Simulation summary

Calculations on trigonal Cd4SnSiO8 (space group P3m1, no. 156) with DFT (PBEsol) yield a conduction-band effective mass of 0.23 m₀.

Calculations on trigonal Ca2YSe3 (space group P-3m1, no. 164) with hybrid DFT (HSE06) yield an elastic modulus C33 of 101.5 GPa, an elastic modulus C44 of 50.35 GPa, a Poisson's ratio νH in the Hill approximation of 0.231, a longitudinal sound speed in the polycrystalline material of 5.037 km s⁻¹, a polycrystalline transverse sound velocity of 2.980 km s⁻¹ and a ΘD (elastic) of 335.8 K.

With PBEsol+D3(BJ), we obtain for trigonal Ca2PbBr6 (space group P-31m, no. 162) an elastic modulus C13 of 16.40 GPa, an elastic modulus C33 of 30.25 GPa, an elastic modulus C44 of 11.02 GPa and a Poisson's ratio νH in the Hill approximation of 0.302.

With DFT (r2SCAN), we obtain for MgGeN2 (space group Cm) a conduction-band effective mass of 0.23 m₀.